crystal  symmetry  case  theory  strain-induced change in total energy [meV per atom]  shearing stress (τ) [GPa]
Mo₂W₃  C2/m, #12  strained +4.5% in shear between [001] and [010]  EAM (force field)  13.94  6.275